Computed values

compound & space group & system & theory & relative volume change [%] \\
\hline
FeCl2F6 & R-3 & at 4.5 GPa & r²SCAN+D3(BJ) & -12.77 \\
TlSbTe2 & R-3m & at 3 GPa & r2SCAN & -7.375 \\
Sc5GaTe4 & I4/m & at 2 GPa & r2SCAN & -2.897 \\
technetium hexafluoride (TcF6) & R-3 & at 2 GPa & r²SCAN+D3(BJ) & -9.338 \\
CrBiTe2 & R-3m & at 1.5 GPa & PBEsol & -3.372 \\
IrRh2Pt12 & I4/m & at 10 GPa & r2SCAN & -3.229 \\
Mn14CrCo & P4/mmm & at 12 GPa & r2SCAN & -3.587 \\
W2Mo2CrN5 & P3m1 & at 15 GPa & r2SCAN & -3.640 \\